Computed values

YScGe2 (space group Pm); DFT-LDA (remark: doubtful: it includes the strain energy of another functional's geometry); mixing enthalpy with respect to Cmcm ScGe and Cmcm YGe: 30.06 meV per atom